Computed values

[DFT (r2SCAN)] Sr2CaB2O6 (C2/m): volume per atom = 13 Å3/atom
[DFT (r2SCAN)] HfTiFeRu (P4mm): volume per atom = 15 Å3/atom
[DFT (r2SCAN)] Pt2NiLa6 (P21/c): volume per atom = 31 Å3/atom
[r²SCAN+U] Np3U2O10 (P-1): volume per atom = 14 Å3/atom
[DFT (r2SCAN)] Rh2NiAl (P4/mmm): volume per atom = 13 Å3/atom
[r²SCAN+rVV10] YNa2KCl6 (R3): volume per atom = 27 Å3/atom
[DFT (r2SCAN)] La2CSe (R-3m): volume per atom = 25 Å3/atom
[DFT (r2SCAN)] RbVO8I2 (P-1): volume per atom = 16 Å3/atom
[DFT (r2SCAN)] Mn2NpGe2 (I4/mmm): volume per atom = 18 Å3/atom
[DFT (r2SCAN)] Sn5Tl2La3 (Cmmm): volume per atom = 29 Å3/atom
[r²SCAN+rVV10] CuBaBr4 (I-4m2): volume per atom = 36 Å3/atom
[DFT (r2SCAN)] Ni3Zr7 (P63mc): volume per atom = 20 Å3/atom